{"formula": "PbZn4Se3Te2", "sg": "R3m", "xc": "SevenNet-l3i5 (machine-learned potential)", "remark": "without LO-TO splitting", "top zone-centre optical mode [cm^-1]": 197}